Calculated properties

compound, symmetry, system, functional, remark, result
monoclinic zirconium dioxide, -, "platinum-on-zirconium substitution, charge +2, spin 1, about C1 symmetry, nucleus: O with 1 Pt at 1.93 Å and 2 Zr at 2.12 to 2.20 Å, 2.66 Å from the atom with the most spin", hybrid DFT (HSE06), "a lower, rearranged state exists", isotropic ¹⁷O hyperfine coupling a -4.58 MHz; axial ¹⁷O hyperfine coupling b (A∥ = a + 2b) -9.25 MHz; quadrupole coupling eQVzz/h of ¹⁷O -8.11 MHz; field-gradient asymmetry η 0.59; net spin on the atom (in its Voronoi cell) 0.107 electrons; net s spin on the atom (in its PAW sphere) 0.002 electrons
corundum (aluminum oxide), -, "yttrium–nitrogen complex (Y_Al–N_O), charge 0, spin 1/2, about C1 symmetry, nucleus: O with 4 Al at 1.86 to 1.98 Å, 2.63 Å from the atom with the most spin", r2SCAN on HSE06 geometries, in a test radical the isotropic part was over 25% off the all-electron value, isotropic ¹⁷O hyperfine coupling a -14.4 MHz; axial ¹⁷O hyperfine coupling b (A∥ = a + 2b) -6.03 MHz
HfZrO4, Pc, "La on Zr's site next to Ta on Hf's site, polar orthorhombic phase, Hf and Zr in alternate (001) planes, charge +1, spin 1/2, about C1 symmetry, nucleus: O with 1 O at 2.07 Å, 2 Hf at 2.20 to 2.33 Å and 2 Zr at 2.22 to 2.27 Å, 2.07 Å from the atom with the most spin", hybrid DFT (HSE06), "a lower, rearranged state exists", isotropic ¹⁷O hyperfine coupling a -72.4 MHz; axial ¹⁷O hyperfine coupling b (A∥ = a + 2b) -65.6 MHz; quadrupole coupling eQVzz/h of ¹⁷O -6.40 MHz; field-gradient asymmetry η 0.20; net spin on the atom (in its Voronoi cell) 0.401 electrons; net s spin on the atom (in its PAW sphere) 0.011 electrons
baddeleyite-type hafnia, -, "iridium-on-hafnium substitution, charge 0, spin 1/2, about C1 symmetry, nucleus: O with 1 Ir at 1.97 Å and 2 Hf at 2.07 to 2.09 Å, 1.97 Å from the atom with the most spin", hybrid DFT (HSE06), -, isotropic ¹⁷O hyperfine coupling a -2.36 MHz; axial ¹⁷O hyperfine coupling b (A∥ = a + 2b) -5.16 MHz; quadrupole coupling eQVzz/h of ¹⁷O -5.67 MHz; field-gradient asymmetry η 0.58; net spin on the atom (in its Voronoi cell) 0.021 electrons; net p spin on the atom (in its PAW sphere) 0.012 electrons
β-Ga2O3, C2/m, "Fe on Ga's site next to Zr on Ga's site, charge +1, spin 5/2, on the Ga site with 6 O at a mean 2.00 Å and the Ga site with 6 O at a mean 2.00 Å, about C1 symmetry, nucleus: O with 2 Ga at 1.84 Å and 1 Fe at 1.96 Å, 1.96 Å from the atom with the most spin", hybrid DFT (HSE06), -, isotropic ¹⁷O hyperfine coupling a -15.6 MHz; axial ¹⁷O hyperfine coupling b (A∥ = a + 2b) -1.83 MHz; quadrupole coupling eQVzz/h of ¹⁷O 6.00 MHz; field-gradient asymmetry η 0.15; net spin on the atom (in its Voronoi cell) 0.111 electrons; net s spin on the atom (in its PAW sphere) 0.009 electrons